First-principles data

- Cs₄Ti₂S₅ in Cm: GGA-PBEsol average nearest-neighbor distance at the 3-coordinate Ti site 2.248 Å